{"compound": "LaRh2GaGe", "space_group": "I4mm", "method": "r²SCAN", "phonon contribution to the basal-plane electrical resistivity at 300 K [uOhm cm]": 43.56, "phonon-limited resistivity along the c axis at 300 K [uOhm cm]": 14.34, "dimensionless electron–phonon coupling λel-ph": 0.476, "electron mean free path λ (300 K) [nm]": 6.885}